Calculated properties

With r²SCAN+rVV10, we obtain for the band of the torsion of OH bonded to Si (mixed with the skeletal bend at B bonded to three O; one mode per cell) at the reacting site after the step B-O-H* + Hf(NMe2)4 → B-O-Hf(NMe2)3* + HNMe2 (earlier: BCl3 binds at O-H and loses Cl as HCl, then H2O replaces the grafted group's Cl with OH, releasing HCl (twice)) on α-cristobalite SiO2(101) slab bearing 4.9 single silanols (≡Si-OH) per square nanometer of surface (1.6 nm² supercell) (remark: the product may have lower forms; less sure, as it couples to atoms that were held) an assigned motion's contribution to the vibrational band of 49 %. Calculations on RhF6 + (CH3)3CNH2 → Rh((CH3)3CNH)F5 + HF (protonolysis, gas phase) with r²SCAN-D4//ωB97X-D3(BJ) (remark: the same calculation in ωB97M-V missed its lab check on transition metals' reaction enthalpies; a species has a lower, rearranged form; a species is a high-lying quartet, not what would really form) yield a ΔH_rxn at 298 K of -138.5 kJ mol⁻¹. With RPBE, we obtain for Ti adatom on θ-TaN(0001) with 1 ML NH at the next N sites (remark: the same calculation in r2SCAN+rVV10 missed its lab check on barriers; it has partly or wholly broken a bond of the surface; an idealized termination) a hopping barrier along the easiest diffusion direction of 1.578 eV. With harmonic transition-state theory on rev-vdW-DF2, we obtain for SiF2I_ads → SiFI_ads + F_ads on silicon-terminated Mo5Si3(110) (remark: this method missed its lab check on barriers) a log10(kf/s⁻¹) at 200 °C of 6.4, a log10(kf/s⁻¹) at 300 °C of 7.5, a log10(kf/s⁻¹) at 400 °C of 8.3 and a log10 kb (s⁻¹ per site, unit coverages) at 300 °C of 7.8. With r²SCAN+rVV10, we obtain for the reaction O-H* + Sn(NMe2)4 → O-Sn(NMe2)3* + HNMe2 (first ligand exchange) on Si(100)-(2×1), OH + H on every dimer, non-alternating (all OH on the same side of the dimer row) (surface cell area 1.18 nm²) (remark: this method missed its lab check on barriers; a lower path may exist) an activation energy from the adsorbed state of 0.08 eV, a saddle-point energy relative to the separated reactants of -1.17 eV, an Ea,rev (from adsorbed products) of 0.73 eV and a max(Ej − Ei) over all states i and later states j of the reaction path, including the desorbed state of 0.59 eV. With r2SCAN, we obtain for vanadium trialuminide (VAl3) in I4/mmm, No. 139 (D022 structure, [100] tensile loading, all other stress components relaxed to zero) (remark: not checked against measurements; run without spin, though a magnetic state lies lower at the highest stress; in r2SCAN an instability sets in before the peak) an engineering strain corresponding to the ideal tensile strength of 15 %. Calculations on interstitial H in amorphous In2O3 (in cells of 150 atoms) (150-atom sample no. 1) with r²SCAN + transition-state theory (remark: a learned potential made the glass; the activation energy is too high, to judge by measurements on In-Ga-Zn oxides) yield an activation energy Ea for diffusion of the defect with charge +1 between 100 and 400 °C of 1.19 eV and a log10 of the pre-exponential factor of the diffusion coefficient in cm²/s, q = +1, from 100 to 400 °C of -1.6. Calculations on a C atom (bonded to 3 H and C; one of 9 alike) of intact adsorbed Ta(NtBu)(NEt2)3 on bare (111)-oriented iridium surface (adsorbate coverage of 0.63 per nm²) with PBEsol ΔSCF on r²SCAN+rVV10 geometries (remark: not checked against measurements; a charge-transfer final state, so the main line may lie higher) yield a core-level C 1s binding-energy shift (relative to C bonded to 3 H and C in gaseous Ta(NtBu)(NEt2)3, a mean over 9 such atoms, after adding the adsorbate-free surface's work function) of 0.44 eV. Calculations on a Sc-on-Hf substitution paired with an O vacancy in monoclinic hafnia in P21/c, No. 14 (charge 0, spin 1/2, on the O site with 3 Hf at a mean 2.08 Å, about C1 symmetry, nucleus: Hf with 7 O at 2.05 to 2.25 Å, 3.38 Å from the atom with the most spin) with r²SCAN on HSE06 geometries yield an integrated spin magnetization in the atom's Voronoi volume of 0.006 electrons. With harmonic transition-state theory on r²SCAN+rVV10//rev-vdW-DF2, we obtain for the reaction Ru(Cp)* + H* → Ru* + CpH* on Al/Ru-terminated RuAl(110) (remark: the same calculation in rev-vdW-DF2 missed its lab check on barriers; only an estimate, as no saddle converged; the slab's lower magnetic state isn't used) a common logarithm of the rate constant of the forward reaction in s⁻¹ per site, at 200 °C and unit coverages of -14.2, a common logarithm of the rate constant of the forward reaction in s⁻¹ per site, at 300 °C and unit coverages of -9.6, a common logarithm of the rate constant of the forward reaction in s⁻¹ per site, at 400 °C and unit coverages of -6.4 and a log10 kb (s⁻¹ per site, unit coverages) at 300 °C of 4.6. With RPBE//r²SCAN+rVV10, we obtain for the reaction OH(surface) + 1/2 Cl2(g) → Cl(surface) + 1/2 O2(g) + 1/2 H2(g) on hydroxylated monoclinic ZrO2(001), with 7.5 bridging OH per nm², after replacing 7.5 OH per nm² by Cl (surface unit cell of 1.07 nm²) (remark: not checked against measurements) a cumulative average reaction energy up to this coverage, starting from zero of 1.68 eV. Calculations on an ordered monolayer of the phosphonic acid C7H9O3P (R-PO(OH)2 → RPO3H* + H*, R = benzyl, H* on a surface anion) on pristine anatase TiO2(101) (surface density 2.58 molecules per nm², 1 in each cell) with BEEF-vdW on rev-vdW-DF2 geometries (remark: this kind of calculation missed its lab check; such changes were mostly too negative; protons moved, so the layer isn't quite the equation's product) yield a work function shift ΔΦ on coating (vacuum-level step, excluding band bending) of -0.36 eV. Calculations on an O vacancy near the interface of orthorhombic HfO2(100) on amorphous Al2O3 (3.9 Å into the amorphous Al2O3 from interface 2, at a site bonded to 3 Al) with r2SCAN (remark: one site in one model; a nearby site is lower; a lower state of another sort isn't counted; includes a wider rearrangement of the stack; not converged with the cell's size; a lower structure may be missing; the same calculation in HSE06 missed its lab check) yield an effective correlation energy U for defect charge q = +1 of -1.10 eV. With r²SCAN+rVV10//rev-vdW-DF2, we obtain for the surface reaction HCOOH_ads → HCOO_ads + H_ads on Ru(0001) with 5.9 × 10¹⁴ cm⁻² of preadsorbed Cl (1.02 nm² surface supercell) (remark: the same calculation in rev-vdW-DF2 missed its lab check on clean surfaces' barriers) a forward barrier Ea,fwd, referenced to the adsorbed reactant of 0.44 eV, an activation energy of the reverse reaction from the separately adsorbed products of 1.22 eV and a change in transition-state energy from the clean surface, with both energies relative to the gas of 0.11 eV. Calculations on an In atom (bonded to 5 O; 3.60 Å from the defect) at interstitial H (charge -1; as H on metal; nearest metals Ga at 1.8 Å, In at 1.9 Å, Ga at 2.2 Å, Ga at 3.2 Å and Ga at 3.3 Å) in In-Ga-Zn oxide (amorphous, 1:4:1 metal atomic ratio) with LAK on r²SCAN geometries (remark: such values missed their lab check, which had only other elements; a learned potential made the glass; usually not the lowest form at this charge; includes a lasting rearrangement of the glass) yield a C_Q(¹¹⁵In) of -220 MHz. Calculations on an N vacancy with added 2 H near the interface of Si3N4 on the polar faces of GaN (1.5 Å into the amorphous Si3N4 from interface 1, the Ga face, (0001), of GaN against Si3N4) with TASK (remark: one site in one model; a metastable level in HSE06; its rebonding leaves an atom further out short of a bond; the same calculation in HSE06 missed its lab check) yield an Et − Ev (+1/0), GaN of 2.95 eV and an Et − Ev (0/-1), GaN of 1.72 eV.